Os at the Si position in zincblende SiGe (0 charge state in the ordered alloy) was studied in r2SCAN meta-GGA (remark: such values missed their lab check; metastable, as the same atoms form a lower defect; one k-point can split like atoms by about 0.3 eV), where its initial-state chemical shift of the Ge 2p binding energy with respect to the defect-free host, averaged over 4 atoms located 2.4 Å from the center of the defect equals -0.30 eV.